harmonic transition-state theory on r2SCAN+rVV10//rev-vdW-DF2 predicts that the reaction Al(acac)Cl* → Al(acac)* + Cl* on Al/Cu-terminated η2-CuAl(001) (axes b < c < a) (acac: acetylacetonate) (remark: the same calculation in rev-vdW-DF2 missed its lab check on barriers) has a log10 of the rate constant of the forward reaction in s⁻¹ at 200 °C of 3.1, a log10 of the rate constant of the forward reaction in s⁻¹ at 300 °C of 4.8, a log10 of the rate constant of the forward reaction in s⁻¹ at 400 °C of 5.9 and a log10(k_rev/s⁻¹) at 300 °C, per site at unit coverages of 11.0.